Simulation summary

germanium-I, S_Ge-Sn_Ge complex, experimental lattice constants, q = +2 by r2SCAN (remark: such values missed their lab check; one k-point can split like atoms by about 0.3 eV) → average initial-state Ge 2p core-level shift (CLS, binding-energy scale) from pristine bulk for 3 atoms in the shell 5.1 Å from the defect center, lower in value of the shell's 2 environments 0.34 eV, initial-state Ge 2p core-level binding energy shift relative to the pristine crystal, averaged over 2 atoms at 5.1 Å from the defect center (higher value of 2 inequivalent site types at that distance) 0.44 eV